DFT results

Crystal & Symmetry & Method & Result \\
\hline
(010)-oriented B33 zirconium cobalt surface & - & DFT-r2SCAN & surface energy 1.60 J/m² \\
KTiON & I2$_{1}$2$_{1}$2$_{1}$ & DFT-r2SCAN & formation energy -2.00 eV per atom \\